{"formula": "wurtzite-derived Mg2SbN3", "sg": "Cmc21", "case": "(1 1 0) face", "xc": "r²SCAN", "surface formation energy [J m⁻²]": 1.76}
{"formula": "Ir2WO6", "sg": "Pbcn", "case": "(1 3 0) face", "xc": "r²SCAN", "surface formation energy [J m⁻²]": 1.35}
{"formula": "Lu2Zr2O7", "sg": "Amm2", "case": "(102) surface", "xc": "r²SCAN", "surface formation energy [J m⁻²]": 1.06}
{"formula": "Fe2GeO5", "sg": "Ima2", "case": "(301) surface", "xc": "r²SCAN", "remark": "may be polar", "surface formation energy [J m⁻²]": 0.92}
{"formula": "cesium dibromoiodide", "sg": "Pnma", "case": "(0 0 1) face", "xc": "r2SCAN+rVV10", "surface formation energy [J m⁻²]": 0.20}
{"formula": "Sc2Au4ZnAl", "sg": "P4/mmm", "case": "(1 0 1) face", "xc": "r²SCAN", "surface formation energy [J m⁻²]": 1.20}
{"formula": "MgZnSe2", "sg": "I-42d", "case": "(1 1 0) face", "xc": "r²SCAN", "surface formation energy [J m⁻²]": 0.48}
{"formula": "cobalt monosilicide", "sg": "P21/c", "case": "(0 1 1) face, no spin", "xc": "r²SCAN", "surface formation energy [J m⁻²]": 1.99}
{"formula": "nickel germanate", "sg": "Fd-3m", "case": "(1 0 0) face", "xc": "r2SCAN+U", "remark": "may be polar", "surface formation energy [J m⁻²]": 1.70}
{"formula": "germanium telluride", "sg": "Cmcm", "case": "(1 3 0) face", "xc": "r2SCAN+rVV10", "surface formation energy [J m⁻²]": 0.28}
{"formula": "LiBa3RuIrO9", "sg": "P63mc", "case": "(10-10) face", "xc": "r²SCAN", "surface formation energy [J m⁻²]": 0.67}
{"formula": "Mo5B3", "sg": "I4/mcm", "case": "(1 1 4) face", "xc": "r²SCAN", "surface formation energy [J m⁻²]": 3.19}
{"formula": "Na4Ni5O10", "sg": "P-1", "case": "(1 0 -3) face", "xc": "r²SCAN", "surface formation energy [J m⁻²]": 0.71}
{"formula": "Bi4As2Se3", "sg": "P-3m1", "case": "(0001) face", "xc": "r2SCAN+D4", "surface formation energy [J m⁻²]": 0.13}
{"formula": "Sn2Ge", "sg": "C2/m", "case": "(3 1 -2) face", "xc": "r²SCAN", "surface formation energy [J m⁻²]": 0.76}
{"formula": "MgBe8C3N2", "sg": "P-3m1", "case": "(01-13) surface", "xc": "r²SCAN", "surface formation energy [J m⁻²]": 1.66}
{"formula": "Li3TiN2", "sg": "Ia-3", "case": "(2 1 1) face", "xc": "r²SCAN", "surface formation energy [J m⁻²]": 0.59}
{"formula": "LuVRu4Sn2", "sg": "P4/mmm", "case": "(211) surface", "xc": "r²SCAN", "surface formation energy [J m⁻²]": 2.18}
{"formula": "NaCr2W2OF11", "sg": "C2", "case": "(1 1 0) face", "xc": "r2SCAN+U", "remark": "may be polar", "surface formation energy [J m⁻²]": 0.91}
{"formula": "C16TeS2", "sg": "P-1", "case": "(0 0 1) face", "xc": "r2SCAN+rVV10", "surface formation energy [J m⁻²]": 0.18}
{"formula": "MgSc2NbO5N", "sg": "P1", "case": "(1 1 1) face", "xc": "r²SCAN", "surface formation energy [J m⁻²]": 1.61}
{"formula": "Mn4GaGe", "sg": "P4/nmm", "case": "(2 0 1) face", "xc": "r²SCAN", "surface formation energy [J m⁻²]": 1.48}
{"formula": "Nb8Mn12Be3Al", "sg": "P2/m", "case": "(1 0 -1) face", "xc": "r²SCAN", "surface formation energy [J m⁻²]": 2.44}
{"formula": "Mn3PdP4", "sg": "P21/m", "case": "(3 0 -1) face", "xc": "r²SCAN", "surface formation energy [J m⁻²]": 1.17}